First-principles data

Within HSE06, C (C2/m) is found to have a theoretical energy band gap of 4.81 eV. Experiment gives C (diamond, Fd-3m) a band gap of 5.45 eV.

Within HSE06, ordered MoS$_{0.5}$Te$_{1.5}$ (P3m1) (+1% biaxial strain in the (0001) plane) is found to have a theoretical energy band gap of 0.00 eV.